tetragonal TiAl3 (I4/mmm), silver diffusion by exchange with a vacancy, Al-site substitutional–vacancy pair, vacancy also on the Al site by RPBE on r2SCAN geometries (remark: not checked against measurements; activation energies built on it missed their lab check) => migration barrier within the (001) plane 1.05 eV, upper bound on the migration barrier for three-dimensional diffusion 1.62 eV, highest saddle-point energy for solute jumps, relative to the most stable solute–vacancy pair 1.05 eV
bixbyite In2O3, beryllium–vacancy pair moving on the indium sublattice, path: the lowest for long-range travel, charge -4 by HSE06 (remark: the pair may not be bound; not checked against measurements) => diffusion energy barrier 1.98 eV
tetragonal WSi2 (I4/mmm), gold diffusion by exchange with a vacancy, Si-site substitutional–vacancy pair, vacancy also on the Si site by PBEsol on r2SCAN geometries (remark: not checked against measurements; activation energies built on it missed their lab check) => migration barrier within the (001) plane 0.64 eV, upper bound on the migration barrier for three-dimensional diffusion 1.71 eV, highest saddle-point energy for solute jumps, relative to the most stable solute–vacancy pair 0.49 eV
Ti5Si3 (P63/mcm), Na migration by the interstitial mechanism by r²SCAN (remark: not checked against measurements) => migration energy along [001] 0.62 eV, upper bound on the migration barrier for three-dimensional diffusion 4.16 eV, solution energy at the highest saddle point, relative to bulk Na 4.33 eV
diffusion of the interstitial N along the (211) twin boundary in θ-CuAl2 by PBEsol (remark: not checked against measurements) => migration energy along [01-1] 1.55 eV, migration energy in the plane, orthogonal to [01-1] 1.55 eV, migration barrier along the easiest direction, referenced to bulk -0.01 eV, migration barrier in the easiest direction minus the bulk's, plus the segregation energy -0.24 eV
orthorhombic TiSi2 (Fddd), lanthanum diffusion by exchange with a vacancy, Si-site substitutional–vacancy pair, vacancy also on the Si site, a shortest and c longest axis by RPBE on r2SCAN geometries (remark: not checked against measurements; activation energies built on it missed their lab check) => activation energy for migration in three dimensions 2.06 eV, highest saddle-point energy for solute jumps, relative to the most stable solute–vacancy pair 1.46 eV
Cu self-adatom on fcc Cu(100), larger surface supercell with 175 sites in total, non-reconstructed by r²SCAN (remark: this method missed its lab check) => migration energy E_m 0.61 eV
cubic TiC (Fm-3m), silver diffusion by exchange with a vacancy, C-site substitutional–vacancy pair, vacancy also on the C site by RPBE on r2SCAN geometries (remark: not checked against measurements; activation energies built on it missed their lab check) => activation energy for migration in three dimensions 2.81 eV, highest saddle-point energy for solute jumps, relative to the most stable solute–vacancy pair 1.60 eV
fcc Ni, migration of the boron interstitial, path: the lowest for long-range travel by PBEsol => diffusion energy barrier 1.55 eV
zincblende ZnS, oxygen–vacancy pair moving on the sulfur sublattice, path: the lowest for long-range travel, charge +2 by HSE06 (remark: not checked against measurements) => diffusion energy barrier 1.76 eV, volume of migration, defined as +∂E_m/∂p 14.5 Å3, strain derivative of the migration barrier for biaxial strain in the (001) plane (tensile positive), minimum over orientations -88 meV/%, strain derivative of the migration barrier for biaxial strain in the (001) plane (tensile positive), maximum over orientations -7 meV/%, (∂E_m/∂ε)_min over orientations, uniaxial stress along [110], tension positive -66 meV/%, largest (most positive) strain coefficient of the migration energy among orientations, under uniaxial tension along [110] 4 meV/%
diffusion of the interstitial H along the Σ5 (310)[001] symmetric tilt grain boundary in diamond-cubic Si, charge 0 by HSE06 (remark: not checked against measurements) => migration energy along [001] 0.65 eV, migration energy along [1-30] 0.55 eV, migration barrier along the easiest direction, referenced to bulk 0.15 eV, migration barrier in the easiest direction minus the bulk's, plus the segregation energy -0.36 eV
Cu3Al (Pmmn), Al on Cu's site paired with one Cu vacancy, with the a axis shorter than b by RPBE (remark: the same calculation in r2SCAN missed its lab check on diffusion in compounds; a lower path may exist) => E_m along c 0.74 eV, Q∥c (formation plus migration), stoichiometric crystal at 300 °C 1.90 eV, c-direction migration barrier E_m (reference: lowest metastable intermediate on the path) 0.67 eV
diffusion of the interstitial Al in bulk rock-salt TiN by PBEsol (remark: not checked against measurements) => energy barrier for migration 1.89 eV
hcp Ti, migration of the boron interstitial, path: the lowest for long-range travel within one plane by RPBE => diffusion energy barrier 1.19 eV
WN (Pm-3m), Zn migration by the interstitial mechanism by PBEsol on r2SCAN geometries (remark: not checked against measurements) => activation energy for migration in three dimensions 5.14 eV, solution energy at the highest saddle point, relative to bulk Zn 6.75 eV
m-HfO2, migration of the iron interstitial, path: the lowest for long-range travel, charge +3 by r²SCAN (remark: a change of spin could lower the barrier; not checked against measurements) => diffusion energy barrier 3.42 eV
Al vacancy on Au-terminated fluorite AuAl2(100), most stable termination, unreconstructed by RPBE (remark: the same calculation in r2SCAN missed its lab check on pure metals' adatoms; its lowest form is 2 × Al vacancy plus Al adatom; a lower form of the defect may exist; this ideal face wouldn't be stable in equilibrium) => migration energy E_m 0.59 eV, total activation energy of diffusion (E_form + E_mig), stoichiometric crystal at 300 °C 0.87 eV, migration barrier counted from the lowest metastable state on its path 0.31 eV, saddle-point energy relative to the unreconstructed defect 0.25 eV
Ru adatom on the Al-terminated (001) surface of Os2Al3-type Ru2Al3, most stable termination, unreconstructed by RPBE (remark: the same calculation in r2SCAN missed its lab check on pure metals' adatoms; uses lower magnetic states in which it wasn't relaxed) => migration energy E_m 1.34 eV, total activation energy of diffusion (E_form + E_mig), stoichiometric crystal at 300 °C 3.16 eV
Cu vacancy on Al-terminated C2/m CuAl(11-1), surface atoms shifted to the lowest-energy configuration found at the cut's own periodicity, cell setting with β = 125° by r²SCAN (remark: this method missed its lab check on pure metals' adatoms; its lowest form is Al vacancy plus Al on Cu's site; a lower path may exist; this form of the face wouldn't be stable in equilibrium) => migration energy along [1-10] 1.44 eV, TS energy along [1-10] relative to the unreconstructed defect 0.88 eV, migration energy perpendicular to [1-10] 2.00 eV, relative saddle energy (path ⊥ [1-10], unreconstructed defect taken as zero) 1.43 eV
rocksalt MgO, indium–vacancy pair moving on the magnesium sublattice, path: the lowest for long-range travel, charge -1 by HSE06 (remark: not checked against measurements) => diffusion energy barrier 2.32 eV
orthorhombic ZrAl (Cmcm), V_Zr-V_Al divacancy by PBEsol (remark: the same calculation in r2SCAN missed its lab check on diffusion in compounds; a lower path may exist) => E_m (∥ a) 0.94 eV, Q_a (E_f + E_m), stoichiometric crystal at 300 °C 5.30 eV, migration barrier along b 2.08 eV, b-axis diffusion activation energy, E_f + E_m, stoichiometric crystal at 300 °C 6.44 eV, E_m along c 1.00 eV, Q∥c (formation plus migration), stoichiometric crystal at 300 °C 5.36 eV
Ni adatom on Ni/Si-terminated fluorite NiSi2(110), unreconstructed by RPBE (remark: the same calculation in r2SCAN missed its lab check on pure metals' adatoms; a lower path may exist; this ideal face wouldn't be stable in equilibrium) => migration energy perpendicular to [-110] 1.31 eV
diffusion of the interstitial O in bulk CsCl-type IrAl by r²SCAN (remark: not checked against measurements) => energy barrier for migration 0.26 eV
alpha-quartz SiO2 (P3221), migration of the hafnium interstitial, path: the lowest for long-range travel along one line, charge +4 by HSE06 (remark: depends on the cell's size; not checked against measurements) => diffusion energy barrier 0.98 eV